DFT results

Mg3ZnCd (space group Cm, monoclinic) was studied in DFT-PBEsol (remark: doubtful: it relaxed to a cell whose proportions differ from the given one's by over 8%), where its calculated band gap equals 0.00 eV. Within DFT-HSE06, D022 Pd3In (+2% (110) biaxial strain, out-of-plane dimension fixed) is found to have a calculated band gap of 0.00 eV. ε1-copper germanide (space group Pmmn, orthorhombic) was studied in DFT-HSE06, where its calculated band gap equals 0.00 eV. Pd3Ag (space group Pm-3m) (-2.25% biaxial strain in the (001) plane) was studied in MN12-SX, where its calculated band gap equals 0.00 eV.